{"compound": "surface reaction CH2CHO* + O* ⟶ CH2CO* + OH* on the Mo(110) slab", "method": "r²SCAN+rVV10//rev-vdW-DF2", "remark": "the same calculation in rev-vdW-DF2 missed its lab check", "activation barrier from the separately adsorbed reactants [eV]": 1.69}
{"compound": "the reaction cyclo[C(C(C)(CH3))CHCHC(CH)CHCH]* + O* → cyclo[C(C(C)(CH3))CHCHC(C)CHCH]* + OH* on Ru(10-11)", "method": "optB88-vdW//rev-vdW-DF2", "remark": "the same calculation in rev-vdW-DF2 missed its lab check", "activation barrier from the separately adsorbed reactants [eV]": 1.27}